First-principles data

Q: What does mTASK give for orthorhombic HfTe3Se [Ama2, #40]?
A: The density of states N(E) averaged over approximately EF ± 0.2 eV is 0.076 states/eV per atom.

Q: What does r2SCAN+D3(BJ) give for rhombohedral InGa3S4 (indium gallium sulfide) [R3m, #160] (at 8 GPa)?
A: The electron effective mass m* is 0.44 mₑ.

Q: What does vdW-DF3-opt1 give for monoclinic C6H5PO3 [P2_1/m, #11] (at 1 GPa)?
A: The direction-averaged hole mass mh (harmonic mean) is 3.000 mₑ.

Q: What does PET-OMAD-S (machine-learned potential) give for orthorhombic GaAlP2 (gallium aluminum phosphide) [Pmm2, #25]?
A: The formation energy per atom is -0.48 eV per atom.